At the r²SCAN+D3(BJ)-ATM level, the point defect Te_Sn in Sr2SnO4 [P42/ncm, No. 138] (1/4 substitution) shows a substitutional energy of 3.73 eV.
At the r2SCAN meta-GGA level, the (110) surface of CaMgLa2 [P4mm] (7.8 Å film) shows a surface energy σ of 0.67 J m-2.
At the HSEsol level, a (100)-oriented film of SrZnAsF (approximately 8 Å thick) shows an ionization energy of 4.06 eV.
At the MACE-MPA-0 (machine-learned potential) level, a (100)-oriented surface of Sc2MnRh3 [Cmmm, No. 65] (4.4 Å thick film) shows a surface energy σ of 1.58 J m-2.
According to DFT (PBEsol), a (001)-oriented surface of CaNiGa4 [Pmma, No. 51] (13.6 Å thick film) has a N(E) within ~0.2 eV of E_F of 0.326 states/eV per atom.
At the r²SCAN+D3(BJ)-ATM level, a neutral Ca vacancy in BaCaZnS3 [Cmcm] (36-atom cell, from the pure elements) shows a formation energy of 7.94 eV.
According to DFT (PBEsol), a (100)-oriented surface of KMnSb [P4/nmm, No. 129] (6.8 Å thick film) (remark: not the ground state) has a surface energy σ of 0.36 J m-2.
At the PET-MAD-S 1.6 (machine-learned potential) level, BaScAuTe3 [P21/m, No. 11] shows a volume per atom of 31.4 Å³ per atom.
At the r²SCAN+rVV10 level, the point defect V_Ba^{×} in BaHfS3 [R-3c, No. 167] (30-atom supercell, elemental reference states) shows a formation energy of 8.27 eV.
At the HISS level, a (110)-oriented surface of ZnCN2 [I-42d, No. 122] (6.2 Å thick film) (remark: doubtful: the cells may differ in a second way, such as a distortion that only some of them made, so their differences needn't come from the stated change) shows a conduction band minimum below the vacuum level of 2.01 eV.
According to DFT (PBEsol), TaW3N4 [P-6m2, No. 187] has a stiffness matrix element C33 of 753.3 GPa, a stiffness matrix element C44 of 142.4 GPa, a Hill-averaged Poisson ratio of 0.294, a polycrystalline longitudinal sound velocity of 6.330 km s⁻¹, a v_t (polycrystal) of 3.418 km s⁻¹ and a Debye temperature derived from elastic moduli of 523.7 K.
At the r2SCAN meta-GGA level, the point defect Sn_Al (12-fold site) in Ti6Ni7Al16 [Fm-3m, No. 225] (1/16 substitution) shows a substitutional energy of 1.31 eV.